Computed values

formula & space group & system & method & remark & result \\
\hline
Ca3Pd4Al4 & I-42m & neutral Pd vacancy, 33-atom cell & r²SCAN & - & mean outward displacement of first-shell atoms from the defect site -0.464 Å; largest displacement of a host atom 1.603 Å \\
tetragonal Ti$_{2}$CrCo & P4/mmm, #123 & neutral missing titanium atom, 32-atom host supercell & r²SCAN & - & mean outward displacement of first-shell atoms from the defect site 0.024 Å; largest displacement of a host atom 0.169 Å \\
tetragonal In$_{12}$GaSn$_{3}$ & P4/mmm, #123 & neutral missing tin atom (site 2 of 2), 32-atom host supercell & r²SCAN & - & mean outward displacement of first-shell atoms from the defect site -0.123 Å; largest displacement of a host atom 0.414 Å \\
triclinic Na$_{3}$LiWO$_{5}$ & P$\bar{1}$, #2 & neutral tungsten antisite on the sodium site (site 2 of 3), 40-atom host supercell & HSE06 & - & mean outward displacement of first-shell atoms from the defect site -0.258 Å; largest displacement of a host atom 0.446 Å \\
HgZn7SeTe7 & Pm & neutral Zn vacancy (site 2 of 7), 32-atom cell & r²SCAN & - & mean outward displacement of first-shell atoms from the defect site -0.136 Å; largest displacement of a host atom 0.208 Å \\
tetragonal Ni$_{4}$GeSi & P4mm, #99 & neutral missing silicon atom, 24-atom host supercell & r²SCAN & - & mean outward displacement of first-shell atoms from the defect site 0.041 Å; largest displacement of a host atom 0.158 Å \\
cubic Rb$_{2}$AgCrCl$_{6}$ & Fm$\bar{3}$m, #225 & neutral missing silver atom, 40-atom host supercell & r²SCAN & - & mean outward displacement of first-shell atoms from the defect site 0.051 Å; largest displacement of a host atom 0.290 Å \\
tetragonal Sr$_{2}$MnS$_{2}$F$_{2}$ & P$\bar{4}$m2, #115 & neutral strontium antisite on the manganese site, 28-atom host supercell & PBEsol & - & mean outward displacement of first-shell atoms from the defect site 0.318 Å; largest displacement of a host atom 0.356 Å \\
V2TaNbO8 & Cmm2 & neutral O vacancy (site 1 of 4), 24-atom cell & r²SCAN & - & mean outward displacement of first-shell atoms from the defect site 0.095 Å; largest displacement of a host atom 0.224 Å \\
Sc2NiGa & P4/mmm & neutral Ga vacancy, 32-atom cell & r²SCAN & - & mean outward displacement of first-shell atoms from the defect site -0.025 Å; largest displacement of a host atom 0.094 Å \\
trigonal TeAs$_{2}$ & P$\bar{3}$m1, #164 & neutral missing tellurium atom (6-fold site), 63-atom host supercell & r²SCAN+D3(BJ) & - & mean outward displacement of first-shell atoms from the defect site 0.045 Å; largest displacement of a host atom 0.455 Å \\
hexagonal Ba$_{3}$In$_{5}$ & P6$_{3}$/mmc, #194 & neutral missing barium atom (14-fold site), 32-atom host supercell & r²SCAN & - & mean outward displacement of first-shell atoms from the defect site -0.085 Å; largest displacement of a host atom 0.509 Å \\
tetragonal BaMg$_{2}$AgGa & I4mm, #107 & neutral gallium antisite on the silver site, 25-atom host supercell & r²SCAN & - & mean outward displacement of first-shell atoms from the defect site -0.059 Å; largest displacement of a host atom 0.071 Å \\
monoclinic SnPtS$_{3}$Se & C2/m, #12 & neutral platinum antisite on the tin site (next to 4 S and 2 Se), 48-atom host supercell & HSE06 & - & mean outward displacement of first-shell atoms from the defect site -0.177 Å; largest displacement of a host atom 0.187 Å \\
EuAu2Ge2 & I4/mmm & neutral Ge vacancy, 25-atom cell & PBEsol & - & mean outward displacement of first-shell atoms from the defect site -0.293 Å; largest displacement of a host atom 0.528 Å \\
Cd3Zn2S2Te3 & Imm2 & neutral Cd vacancy (site 1 of 3), 30-atom cell & r²SCAN & - & mean outward displacement of first-shell atoms from the defect site -0.338 Å; largest displacement of a host atom 0.729 Å \\
tetragonal V$_{2}$MoMn & P4/mmm, #123 & neutral molybdenum antisite on the manganese site, 32-atom host supercell & r²SCAN & - & mean outward displacement of first-shell atoms from the defect site 0.044 Å; largest displacement of a host atom 0.044 Å \\
monoclinic CaLa$_{3}$Fe$_{4}$O$_{12}$ & Pm, #6 & neutral lanthanum antisite on the iron site (site 2 of 2), 40-atom host supercell & r²SCAN & - & mean outward displacement of first-shell atoms from the defect site 0.234 Å; largest displacement of a host atom 0.543 Å \\
orthorhombic Co$_{5}$CuAl$_{6}$ & Cmmm, #65 & neutral missing aluminum atom (next to 6 Al, 6 Co and 2 Cu), 36-atom host supercell & PBEsol & doubtful: the result may have an error that comes from the set-up or the analysis & mean outward displacement of first-shell atoms from the defect site -0.038 Å \\
monoclinic Cd$_{5}$B$_{3}$O$_{9}$F & Cm, #8 & neutral missing oxygen atom (site 1 of 5), 36-atom host supercell & r²SCAN & - & mean outward displacement of first-shell atoms from the defect site -0.125 Å; largest displacement of a host atom 0.746 Å \\
tetragonal ScRhGa$_{5}$ & P4/mmm, #123 & neutral missing rhodium atom, 28-atom host supercell & r²SCAN & - & mean outward displacement of first-shell atoms from the defect site -0.122 Å; largest displacement of a host atom 0.122 Å \\
tetragonal YCu$_{6}$Ge$_{2}$ & P4/mmm, #123 & neutral missing yttrium atom, 36-atom host supercell & r²SCAN & - & mean outward displacement of first-shell atoms from the defect site -0.015 Å; largest displacement of a host atom 0.041 Å \\
Fe2Pt3Ni3 & I4122 & neutral Fe-on-Pt antisite (next to 4 Fe, 4 Ni and 4 Pt), 32-atom cell & PBEsol & - & mean outward displacement of first-shell atoms from the defect site -0.039 Å; largest displacement of a host atom 0.049 Å \\
tetragonal La$_{4}$AgGa & P4/mcc, #124 & neutral gallium antisite on the lanthanum site, 24-atom host supercell & r²SCAN & - & mean outward displacement of first-shell atoms from the defect site -0.077 Å; largest displacement of a host atom 0.398 Å \\